Calculated properties

[LAK] CaMgRb₂F₆ in #225 (remark: doubtful): hole effective mass mh* harmonically averaged over directions = 3.247 m_0
[SevenNet-l3i5 (machine-learned potential)] Sn3SeTe2 in P-3m1, neutral Sn vacancy (next to 6 Te), 24-atom cell, from the pure elements: formation enthalpy = 0.7 eV
[r²SCAN+D3(BJ)] chalcopyrite CuGaSe2 in I-42d, (110) surface, 4.0 Å film: ionization potential (IP) = 5.8 eV
[DFT-LDA] delta-AuSn, Cu_Au defect, 6.25% Cu doping: electronic DOS in a window of about ±0.4 eV centered on the Fermi energy = 0.309 states/eV per atom